| Crystal | System | Functional | Remark | Size of the quadrupole coupling C_Q of ¹⁷O (mean over the 6 sites where it's bonded to 1 In, 1 Ga and 1 Zn) [MHz] |
|---|---|---|---|---|
| reduced-density amorphous InGaZnO$_{4}$ (ρ = 4.75 g cm⁻³) | O atom (of those within 4 Å) whose 1s level changes most at an O vacancy holding one H (charge -1; with two electrons trapped on metals) | LAK on r2SCAN geometries | such values missed their lab check; a learned potential made the glass; some sites may ionize in a larger cell; some sites aren't minima in HSE06; some sites include a lasting rearrangement of the glass; most sites are probably less stable than at charge +1 | 4.59 |